[hybrid DFT (HSE06)] ordered V2In0.5Al0.5C(11-20) slab (No. 187), 7.3 Å film: near-Fermi-level density of states (DOS, window half-width ≈ 0.2 eV) = 0.359 states/eV per atom
[vdW-DF2] ordered Zr0.5Ti0.5SeTe (No. 6) (remark: doubtful: it includes the strain energy of another functional's geometry): E_form = -0.92 eV/atom